Task: estimate the PW91 result for Al₂PAs [R3m].
Answer: mh* (harmonic average over directions) 0.279 mₑ

Task: estimate the rev-vdW-DF2 result for MoSeTe [P6₃mc] (+1% (0001) biaxial strain).
Answer: perpendicular strain ε⊥ along the (0001) normal -0.447 %

Task: estimate the GGA-PBEsol result for Bi2RuFeO6 [R3] (+2% biaxial strain in the (0001) plane).
Answer: near-Fermi-level density of states (DOS, window half-width ≈ 0.2 eV) 0.658 states/eV per atom, spin polarisation in the vicinity of the Fermi level 19.00 %, largest local spin magnetic moment μ_spin 3.610 μ_B, ΔE vs. the undeformed cell 7.193 meV per atom and mean in-plane stress (negative in compression) 4.965 GPa

Task: estimate the GGA-PBE result for Mn₂Ir₄HgGe [R3̄m].
Answer: magnetization M 1.02 μB per atom

Q: What does GGA-PBE give for SiGe [P3m1] (+1.6% (0001) biaxial strain)?
A: The volume per atom is 22.7 Å^3/atom.

Q: What does GGA-PBE give for ZnHfO₃ [R3c]?
A: The volume per atom is 11.9 Å^3/atom.

Task: estimate the WC result for TiTaSi4 [F222] (at 16 GPa).
Answer: near-Fermi-level density of states (DOS, window half-width ≈ 0.2 eV) 0.240 states/eV per atom

Q: What does DFT-LDA give for SnBr₄ [P2₁/c] (pressure: 4 GPa)?
A: The mh* (harmonic average over directions) is 0.751 mₑ.